K2PbAs2 [Ibam] | DFT (PBEsol) (remark: doubtful: it includes the strain energy of another functional's geometry) | E_f: -0.22 eV atom⁻¹
TiCoGe [P-62m], ε_biax = +0.75% in the (0001) plane | DFT (PBE) | lattice strain Δd/d0 of the (0001) planes: -0.884 %
Li2SbNbO6 [R-3] | CHGNet 0.3.0 (machine-learned potential) | isotropic shear modulus μ (Hill approximation): 70.33 GPa | Hill-averaged Young's modulus: 178.5 GPa | single-crystal elastic constant C11: 224.2 GPa | single-crystal elastic constant C12: 73.67 GPa | single-crystal elastic constant C13: 91.15 GPa | single-crystal elastic constant C33: 198.7 GPa
Co2NiCu [R3m], ε_biax = +1.6% in the (10-10) plane | r2SCAN meta-GGA | net magnetic moment μ: 1.05 μB per atom
V2S2SeTe [P3m1], same cell size and shape as Mo2S2SeTe | HSE06 hybrid DFT | calculated band-gap energy: 0.00 eV
TaNb2P3 [Cm], shear strain of +1.5% between the [001] and [010] directions | DFT (PBE) | calculated band-gap energy: 0.00 eV
Hf5Zr5Pt6 [Amm2], ε_biax = +1.5% in the (001) plane | r2SCAN meta-GGA | electronic DOS in a window of about ±0.4 eV centered on the Fermi energy: 0.848 states/eV per atom | strain energy per atom: 7.020 meV per atom | average in-plane stress (tensile positive): 3.650 GPa
Ge3Si3N8 [Cc] | HSE06@PBE | calculated minimum direct energy gap: 4.790 eV
calcium copper titanate [Im-3] | DFT (PBE) | net magnetic moment μ: 0.15 μB per atom
ZrPCl [P3m1], ε_biax = +2.4% in the (0001) plane | PET-OMAD-S+D3(BJ) (machine-learned potential) (remark: without LO-TO splitting) | highest phonon wavenumber at q = 0 (without LO–TO splitting): 339 cm^-1
HfTiS4 [P-3m1] | HSEsol | calculated band-gap energy: 0.81 eV
CaCdZnSb2 [P3m1], ε_biax = +2% in the (0001) plane | DFT (PBE) | atomic volume: 28.7 Å3/atom
BaPbZr2O6 [P4/mmm] | DFT (PBE) (remark: doubtful: it includes the strain energy of another functional's geometry) | E_f: -2.83 eV atom⁻¹
lithium aluminate [P3m1] | DFT (PBE) | lattice parameter a: 3.065 Å | c-axis lattice parameter: 5.050 Å | mass density: 2.664 g/cm^3 | avg. NN distance rNN: 1.783 Å; vs experiment: LiAlO2 (phase not stated): density = 2.615 g/cm³
LiAlSn2O6 [R3], ε_biax = +1.2% in the (0001) plane | DFT (PBEsol) | conduction-band effective mass: 0.29 m0
tin dioxide [P42/nmc], same cell size and shape as ZrO2 | r²SCAN0 | calculated band-gap energy: 3.67 eV; vs experiment: unstrained SnO2 (rutile, P42/mnm): band gap = 3.5 eV